r²SCAN+rVV10 predicts that BaBe2(BO3)F3 [P6322] has a shear modulus of 46 GPa and a Young's modulus of 117 GPa.
r²SCAN+rVV10 gives the indium hydroxide(022̄1) surface [#148] an ionization energy of 6.3 eV.
r²SCAN+U predicts that the (40-1) surface of Fe3RhO6 [Cm] (remark: may be polar) has a surface energy of 1.1 J/m2.
optB86b-vdW gives SbBr₃Cl₄ [#12] a computed band gap of 0.9 eV.